{"formula": "a-HfO2 (6.7 OH/nm²)", "case": "(cyclopentadienyl)tris(dimethylamido)hafnium adsorbed on a full inhibitor layer of octylphosphonic acid (bound by OctPO3H2 + OH* → PC8H17O3* + H* + H2O; 5.0 per nm²), slab cell with a surface area of 1.19 nm²", "xc": "optB88-vdW//r2SCAN+rVV10", "remark": "not checked against measurements; one patch of a glass that a learned potential made; the reference layer relaxed to a lower form", "ΔE_ads for the molecularly adsorbed state (negative = stable) [eV]": -0.87}
{"formula": "a-SiO2 (4.1 OH/nm²)", "case": "reaction O-H* + Cu(hfac)2 → O-Cu(hfac)* + Hhfac (Cu(hfac)2 = bis(hexafluoroacetylacetonato)copper), slab cell with a surface area of 2.90 nm²", "xc": "ωB97M-V//r2SCAN+rVV10", "remark": "not checked against measurements; one patch of a glass that a learned potential made; the slab has a lower form", "ΔE, separated reactants → adsorbed products [eV]": -0.43, "ΔE, separated reactants → separated products [eV]": 0.15, "reaction energy for desorption of the gaseous product [eV]": 0.58}
{"formula": "clean TiN(100) surface", "case": "MoCl5 adsorbed on a full inhibitor layer of methanesulfonic acid (bound by MeSO3H → CH3SO3* + ½ H2; 5.6 per nm²), less one molecule per cell,, A = 1.78 nm², P = 10 Pa", "xc": "transition-state theory on optB88-vdW//r2SCAN+rVV10", "remark": "not checked against measurements; each molecule is taken to wait as the bound ion; the adsorbed precursor is ionized, so this holds only at about one per cell; with estimated vibrations", "base-10 logarithm of the equilibrium fractional coverage of the intact adsorbate at 400 °C, without reactions": -3.1}
{"formula": "bare W(110)", "case": "reaction Hf(NMe2)4 → C8H23HfN4* + H* (by C-H scission; Hf(NMe2)4 = tetrakis(dimethylamido)hafnium) at a full inhibitor layer of diethyl disulfide (bound by Et2S2 → 2 C2H5S*; 2.7 per nm²), less one molecule per cell,, 1.48 nm² cell", "xc": "r2SCAN+rVV10", "remark": "an unconfirmed saddle", "partial charge of the reacting W atom at the transition state from Bader analysis [e]": 0.27, "partial charge of the reacting C atom at the transition state from Bader analysis [e]": 0.20, "partial charge of the reacting H atom at the transition state from Bader analysis [e]": -0.21}
{"formula": "Cu(111) (clean surface)", "case": "reaction Hf(MeCp)2Me2 → C14H19Hf* + H* (by C-H scission; Hf(MeCp)2Me2 = dimethylbis(methylcyclopentadienyl)hafnium) at a full inhibitor layer of butanethiol (bound by BuSH → C4H9S* + ½ H2; 6.1 per nm²), less one molecule per cell,, slab cell with a surface area of 1.48 nm²", "xc": "r2SCAN+rVV10", "remark": "not checked against measurements; an unconfirmed saddle", "transition-state energy referenced to the reactants at infinite separation [eV]": 2.30, "activation energy from the adsorbed state [eV]": 2.96, "change in transition-state energy due to the inhibitor (inhibited − uninhibited, most favorable site on each) [eV]": 2.19}
{"formula": "Ru(0001) (clean surface)", "case": "reaction C3H8ClSi* + H2O → SiMe3Cl + OH* at a full inhibitor layer of chlorotrimethylsilane (bound by SiMe3Cl → SiC3H8Cl* + ½ H2; 2.5 per nm²), slab cell with a surface area of 1.57 nm²", "xc": "rev-vdW-DF2//r2SCAN+rVV10", "remark": "r2SCAN+rVV10 missed its lab check on layers' densities and losses; some of the layer's molecules broke further as it was packed", "overall energy change from isolated reactants to isolated products (with annealing of the surface) [eV]": -0.59}